First-principles data

When the gas-phase ion-pair formation e⁻ + AlMe(CF3) → AlMe⁺ + CF3⁻ + e⁻ is calculated with PBE0-D3(BJ)//ωB97X-D3(BJ) (remark: not checked against measurements), the reaction threshold energy from thermochemistry at 0 K is 8.02 eV.
We ran harmonic transition-state theory on rev-vdW-DF2 on the reaction CH2C(O)CHCC* → CH2CCHCC* + O* on Sc/Si-terminated ScSi(010) (axes c < a < b) (remark: this method missed its lab check on barriers; the program warned about an electronic state) and found that its log10 of the backward rate constant in site⁻¹ s⁻¹ at 300 °C and unit coverages is 0.9.
When the 8-formula-unit perovskite SrHfO3 cell containing 1 Y in place of Hf and 1 H on interstitial sites (lowest arrangement found, stress-free, space group P1) is calculated with DD-PBE0 on r²SCAN+rVV10 geometries (remark: not checked against measurements), the theoretical E_gap is 6.2 eV.
We ran r²SCAN+rVV10 on the reaction La(CO)2* + 3 F* → La vacancy + LaF3(CO)2(g) at a top La atom (originally bonded to 9 F) on LaF3(0001) (1.33 nm² cell) (remark: not checked against measurements; a state may be metastable) and found that its desorption energy of the etching product is 3.67 eV.
We ran r²SCAN+rVV10 on the reaction O-H* + RuCp2 → O-Ru(C5H5)* + CpH (RuCp2 = bis(cyclopentadienyl)ruthenium) at a full inhibitor layer of acetic acid (bound by AcOH + OH* → C2H3O2* + H2O; 3.4 per nm²), less one molecule per cell, on amorphous SiO2 with 4.1 OH per nm² (1.45 nm² cell) (remark: not checked against measurements; one patch of a glass that a learned potential made; the slab has a lower form) and found that its transition-state energy relative to the separated reactants is 1.67 eV, its E_TS − E_IS, with the adsorbed state as initial state (IS) is 2.28 eV, its ΔE_TS, inhibited minus uninhibited surface, each at its best site is 1.09 eV, its ΔE, separated reactants → adsorbed products is 0.66 eV and its reaction energy from the separated reactants to the separated products is 1.96 eV.
We ran transition-state theory on ωB97M(2)//PBE0-D3(BJ) on the gas-phase reaction Hf(MeCp)2Me(OMe) + NH3 → Hf(MeCp)2(NH2)(OMe) + CH4 (remark: not checked against measurements; the barrier from the reactants' complex may be much higher) and found that its log10 of the rate per molecule in s⁻¹ at a co-reactant partial pressure of 100 Pa and 200 °C is -9.8, its log10 of the rate per molecule in s⁻¹ at a co-reactant partial pressure of 100 Pa and 300 °C is -7.7 and its log10 of the rate per molecule in s⁻¹ at a co-reactant partial pressure of 100 Pa and 400 °C is -6.2.
When the gas-phase dissociation Cu(acac) → Cu + acac (acac: acetylacetonato) is calculated with B2GP-PLYP-D3(BJ)//ωB97X-D3(BJ) (remark: not checked against measurements), the ΔE_diss(0 K) is 3.53 eV.
We ran transition-state theory on ωB97M-V//r²SCAN+rVV10 on the reaction GeH4(g) + Cl* → H* + GeH3Cl(g) (exchange with a surface group; the two bonds swap partners) at a surface Si atom on Cl-passivated Si(110) (1.25 nm² cell) (remark: not checked against measurements; includes the strain of a crowded layer) and found that its log10 of the reaction rate per free site in s⁻¹ from the gas at 1 Torr and 400 °C is -15.0, its log10 of the reaction rate per free site in s⁻¹ from the gas at 1 Torr and 600 °C is -10.9, its log10 of the reaction rate per free site in s⁻¹ from the gas at 1 Torr and 800 °C is -8.3, its log10 of the reaction rate per free site in s⁻¹ from the gas at 1 Torr and 1000 °C is -6.5 and its log10 k (s⁻¹) for barrier crossing from the adsorbed state, 400 °C is -7.6.